Computed values

At the r²SCAN level, Sn on the Hf site next to Ca on the Hf site in monoclinic HfO2 (space group P21/c) (in the q = -2 charge state) (remark: such values missed their lab check) shows an initial-state O 1s binding-energy shift from the perfect crystal (one atom 0.8 Å from the defect's centre) of -0.85 eV, an initial-state O 1s binding-energy shift from the perfect crystal (one atom 2.3 Å from the defect's centre) of -0.28 eV, an initial-state O 1s binding-energy shift from the perfect crystal (one atom 2.4 Å from the defect's centre) of -0.20 eV, an initial-state O 1s binding-energy shift from the perfect crystal (one atom 2.5 Å from the defect's centre) of -0.80 eV, an initial-state O 1s binding-energy shift from the perfect crystal (one atom 3.1 Å from the defect's centre, the 3rd highest in value of 3 sorts there) of -1.05 eV and an initial-state O 1s binding-energy shift from the perfect crystal (one atom 3.1 Å from the defect's centre, the 2nd highest in value of 3 sorts there) of -0.90 eV. At the HSE06 (partly with r2SCAN force constants) + T-matrix and Boltzmann transport level, B on N's site in wurtzite GaN (space group P63mc) (charge -1, 1 unpaired electron, no free-carrier scattering, 1e20 defects/cm³, 300 K, relaxation-time approximation) (remark: the same calculation in r2SCAN missed its lab check on dopants that give free carriers; the defect's scattering is probably a little low; leaves out scattering by the defect's spin or reorientation; the change in the bonds probably reaches beyond the atoms calculated; from a small supercell, whose images affect the defect strongly) shows a phonon frequency (below which 50% of the heat is carried) of 2.7 THz and a phonon mean free path (below which 50% of the heat is carried) of 130 nm. According to GGA-PBEsol, a (100) superlattice of anatase TiO2 and SnO2 (2 and 2 cation planes in turn, stress-free, space group Pmna, the ideal anatase cell's axes) (remark: the same calculation in PBEsol on the r2SCAN+rVV10 structure missed its lab check) has an optical permittivity along a of 5.08, an optical permittivity along b of 4.99 and an optical permittivity along c of 5.08. According to r2SCAN+rVV10, the etch step (*Si)Ge(OH)3 + H2O(g) + H2O(g) → *SiH + Ge(OH)4(g) + H2O(g) (H2O breaking the last Ge-Si back bond, with a second H2O as the proton's relay; once the site has reacted with 2 H2O) on H-covered Si0.5Ge0.5(100) surface (2×1, 1 H on each dimer atom) (at the Ge atom initially coordinated to three O at 1.78, 1.79 and 1.80 Å and one Si at 2.40 Å, breaking the 2.40 Å bond, 1.22 nm² supercell) (remark: one random arrangement of the alloy) has a zero-point correction to the co-adsorption energy of both molecules before reaction of 0.20 eV. At the transition-state theory with Eckart tunneling on ωB97M-V//ωB97X-D3(BJ) level, the protonolysis reaction TiF2I2(g) + HF(g) → TiF3I(g) + HI(g) (remark: this method missed its lab check on rates) shows a log10 of the rate constant in cm³ molecule⁻¹ s⁻¹ (100 °C, high-pressure limit) of -16.7, a log10 of the rate constant in cm³ molecule⁻¹ s⁻¹ (200 °C, high-pressure limit) of -15.9, a log10 of the rate constant in cm³ molecule⁻¹ s⁻¹ (300 °C, high-pressure limit) of -15.4 and a log10 of the rate constant in cm³ molecule⁻¹ s⁻¹ (400 °C, high-pressure limit) of -14.9. According to r2SCAN on r2SCAN+rVV10 geometries, an N atom (bonded to 2 H and N, and to Al of the surface) of intact adsorbed N2H4 on Al(111) (clean surface) (0.91 nm⁻² coverage) has a Bader charge of N (ground state) of -1.01 e, a Bader charge of N (with the core hole, counting its charge) of -1.12 e and an adsorbate's gain of Bader electrons with the core hole (which overstates the charge transfer) of 0.49. According to harmonic transition-state theory on rev-vdW-DF2, the reaction RuCp2* + H* → Ru(Cp)* + CpH* on Ru(10-15) (remark: this method missed its lab check on barriers; an adsorbate's ring lies on the surface, and has nearly left its metal; only an estimate, as no saddle converged) has a log10 of the backward rate constant in s⁻¹ (300 °C, per site at unit coverages) of -7.9. According to r²SCAN, an O atom (bonded to 3 In; 3.79 Å from the defect) at interstitial H (charge -1; as a hydroxyl; nearest metals In at 2.7 Å, In at 2.7 Å, In at 2.7 Å, In at 2.8 Å and Ga at 3.1 Å) in amorphous 3:1:1 indium-gallium-zinc oxide (remark: such values missed their lab check; a learned potential made the glass; metals trap two of the electrons, and in HSE06 such forms are almost never as stable as charge +1; includes a lasting rearrangement of the glass) has a quadrupole coupling C_Q of ¹⁷O of 5.91 MHz and a field-gradient asymmetry η of 0.34. According to DD-r2SCAN, N on the O site next to Ca on the Y site in C-type Y2O3 (ground-state configuration in each charge state) (remark: the supercell may bias an open shell's anisotropy; not checked against measurements) has a slope of the formation energy with tensile biaxial strain in the (001) plane (charge +2, Fermi level at the valence band top, minimum over orientations) of -123 meV/%, a slope of the formation energy with tensile biaxial strain in the (001) plane (charge +2, Fermi level at the valence band top, maximum over orientations) of -9 meV/%, a slope of the formation energy with tensile strain under uniaxial stress along [110] (charge +2, Fermi level at the valence band top, minimum over orientations) of -50 meV/% and a slope of the formation energy with tensile strain under uniaxial stress along [110] (charge +2, Fermi level at the valence band top, maximum over orientations) of 34 meV/%. According to HSE06, Mg on the Al site next to Cl on the O site in sapphire (Al2O3) (charge +1, spin 1/2, about C1 symmetry, nucleus: O with 3 Al at 1.85 to 1.96 Å and 1 Mg at 2.22 Å, 2.65 Å from the atom with the most spin) (remark: this charge is never the stable one) has an isotropic ¹⁷O hyperfine coupling a of -4.37 MHz, an axial ¹⁷O hyperfine coupling b (A∥ = a + 2b) of -5.20 MHz, a quadrupole coupling eQVzz/h of ¹⁷O of 2.94 MHz, a field-gradient asymmetry η of 0.21, a net spin on the atom (in its Voronoi cell) of 0.028 electrons and a net s spin on the atom (in its PAW sphere) of 0.001 electrons. At the LAK on r2SCAN geometries level, an In atom (with a share of the trapped electrons; neighbours O at 2.17, 2.22 and 2.22 Å; nearest metal Zn at 3.07 Å; 1.48 Å from the defect) at an O vacancy with one H 2.6 Å away (charge -1; as H on metal; the missing O was bonded to 2 In and 1 Zn; the metals nearest to the vacant site are In at 1.5 Å, In at 1.9 Å, Zn at 3.3 Å, Zn at 3.4 Å and Zn at 3.5 Å) in low-density amorphous structure of InGaZnO4 at 5.53 grams per cubic centimetre (remark: such values missed their lab check, which had only other elements; a learned potential made the glass; the structure isn't a minimum in HSE06; metals trap two of the electrons, and in HSE06 such forms are almost never as stable as charge +1) shows a quadrupole coupling C_Q of ¹¹⁵In of -337 MHz and a field-gradient asymmetry η of 0.18. At the PBE0-D3(BJ)/SMD//B3LYP-D4 level, the aqueous cleavage of the Ti-O bond of Ti(OH)3-OTi(OH)3 (a cluster model of TiO2) by F⁻ (6 further explicit waters, etchant at 1 mol/L, an alternative to the lowest path found, a path on which the metal first binds the new group) (remark: this method missed its lab check; the metal has fewer neighbors than in many solids, so may react far more easily than its film; the metal may hold too few waters; ωB97M-V's barriers on metals are below measured ones; forms with a further bridge, which can be much lower, were left out) shows a Gibbs energy barrier at 25 °C (largest rise from the reactants or any minimum reached first) of 41.3 kJ/mol. At the transition-state theory on rev-vdW-DF2//r2SCAN+rVV10 level, the reaction O-H* + SiH3(NiPr2) → O-SiH2(NiPr2)* + H2 (first ligand exchange) on OH-terminated amorphous SiO2 (4.1 OH nm⁻²) (A_cell = 1.45 nm²) (remark: r2SCAN+rVV10 missed its lab check on barriers; one patch of a glass that a learned potential made) shows a log10 of the rate constant of crossing the barrier in s⁻¹ (from the adsorbed state, 100 °C) of -7.1, a log10 of the rate constant of crossing the barrier in s⁻¹ (from the adsorbed state, 200 °C) of -2.9, a log10 of the rate constant of crossing the barrier in s⁻¹ (from the adsorbed state, 300 °C) of -0.2 and a log10 of the rate constant of crossing the barrier in s⁻¹ (from the adsorbed state, 400 °C) of 1.7. According to LDA, an uncharged 180° domain wall in an NbOI2-type monolayer of TiOI2 (started between two chains, two walls per 2 cells) (remark: not checked against measurements; the gap closes, so it's sensitive to the k-mesh; the wall may be at a saddle, and functionals differ widely) has a wall energy (negative if stripes are preferred) of 0.10 meV/Å. According to r2SCAN+rVV10//rev-vdW-DF2, the reaction TiF4(g) + 7/2 SiCl4(g) + 15/2 H2(g) → TiSi2(s) + SiHF3(g) + 1/2 SiF2(g) + 14 HCl(g) (remark: this method missed its lab check, putting depositions too far uphill) has an electronic reaction energy of 10.96 eV, a reaction free energy with each gas at 1 bar (200 °C) of 8.13 eV, a reaction free energy with each gas at 1 bar (300 °C) of 7.53 eV and a reaction free energy with each gas at 1 bar (400 °C) of 6.94 eV. According to HISS, a Si dangling bond (backed by two N and one O) with added SH near the interface of Si4O5N2 on Si(001) (4.1 Å into the amorphous Si4O5N2 from interface 1) (remark: one site in one model; shallow levels aren't counted; a lower structure may be missing) has a stable charge across the gap of Si of 0.00 e. At the harmonic transition-state theory on rev-vdW-DF2 level, the decomposition of Co(CH2CHCH2)(CO)3* to Co(CH2CHCH2)(CO)2* + CO* on the (100) face of CoSi terminated by both cobalt and silicon and carrying 20.5 Co adatoms per square nanometer (slab cell with a surface area of 1.56 nm²) (remark: this method missed its lab check on clean surfaces' barriers; the barrier may be far too high, as the top wasn't joined to the reactant; no saddle, as the path falls straight to the products; may be too fast, as any rise to the separated fragments isn't counted) shows a log10 of the reaction probability per collision from the gas (300 °C) of 0.0. According to RPBE//rev-vdW-DF2, the surface reaction CH4* → CH3* + H* over Si-terminated NiSi2(111) with a preadsorbed CH3 density of 5.2 per nm² (slab cell with a surface area of 1.15 nm²) has an activation barrier from the adsorbed reactant of 2.14 eV, a reverse activation barrier from the separately adsorbed products of 1.79 eV, an energy of the transition state relative to the gas-phase reactant of 2.18 eV and an energy of the transition state less that on the clean surface, both relative to the gas of 0.27 eV. At the r2SCAN+rVV10 on rev-vdW-DF2 geometries level, an ordered monolayer of the phosphonic acid C12H24F3O3P (R-PO(OH)2 → RPO3H* + ½ H2, R = 12,12,12-trifluorododecyl) on bare Cu(100) (remark: this kind of calculation missed its lab check) shows a packing density with the lowest energy per molecule (out of 3.16, 3.94 and 4.51) of 4.51 molecules/nm². According to r2SCAN with HSE06 band edges, Re on the Al site in YAl3N4 (space group Cm) (ordered alloy, Wyckoff position 2a, coordinated by 4 N at an average distance of 1.96 Å) (remark: a charge may not be stable) has a zero phonon line (hole capture at charge +1) of 2.21 eV, a relaxation energy (hole capture at charge +1) of 1.01 eV, a mean phonon energy (hole capture at charge +1) of 53 meV, a lower bound on the Huang Rhys factor (hole capture at charge +1) of 19.0, a classical barrier to nonradiative capture (hole capture at charge +1) of 0.35 eV and an emission width at 300 K (hole capture at charge +1) of 0.62 eV. According to PBEsol ΔSCF on HSE06 geometries, an O atom (bonded to 1 H at 0.99 Å and 2 Hf at 2.19 Å; bonded to the added H; 6.0 Å into the amorphous HfO2 from the other interface) at interstitial H (charge +1; 5.8 Å into the amorphous HfO2 from the interface) in a stack of amorphous HfO2 on an amorphous SiO2 substrate (remark: atoms' shifts narrowly missed their lab check; one small model of the interface) has a core-level O 1s binding-energy shift (relative to the mean line inside the amorphous HfO2 without the defect) of 0.94 eV, an initial-state part of the O 1s shift (relative to the mean line inside the amorphous HfO2 without the defect) of 0.46 eV and a final-state (screening) part of the O 1s shift (relative to the mean line inside the amorphous HfO2 without the defect) of 0.48 eV. According to harmonic transition-state theory on RPBE//rev-vdW-DF2, the reaction RhCp(CO)2* + O* → Rh(CO)2* + cyclo[CH(O)CHCHCHCH]* on Rh(111) (remark: a ligand is bound by another atom than usual; only an estimate, as no saddle converged) has a log10 of the backward rate constant in s⁻¹ (300 °C, per site at unit coverages) of -1.3. According to DD-PBE0 on HSE06 geometries, S on the O site in ordered Hf0.5Zr0.5O2 (space group Pc) (polar orthorhombic phase, Hf and Zr in alternate (001) planes, charge +3, spin 1/2, on the O site with 2 Hf and 1 Zr at a mean 2.11 Å, about C1 symmetry, nucleus: Hf with 7 O at 2.06 to 2.35 Å and 1 S at 2.97 Å, 2.97 Å from the atom with the most spin) (remark: this charge is never the stable one) has a net spin on the atom (in its Voronoi cell) of 0.001 electrons. According to PBEsol ΔSCF on HSE06 geometries, a C atom (bonded to 1 H at 1.08 Å and 3 C at 1.62 to 1.66 Å; 1.2 Å from the defect's centre; 0.9 Å into the 4H-SiC from the interface at the Si face (0001) of 4H-SiC) at a regular C-C bond with added 2 F (charge -2; 0.2 Å into the amorphous SiO2 from the interface at the Si face (0001) of 4H-SiC) in a stack of SiO2 on the polar faces of 4H-SiC (model 4) (remark: atoms' shifts narrowly missed their lab check; one small model of the interface; the passivant doesn't stay bonded at the defect) has a core-level C 1s binding-energy shift (relative to the mean line inside the 4H-SiC without the defect) of 1.31 eV, an initial-state part of the C 1s shift (relative to the mean line inside the 4H-SiC without the defect) of 0.90 eV and a final-state (screening) part of the C 1s shift (relative to the mean line inside the 4H-SiC without the defect) of 0.41 eV.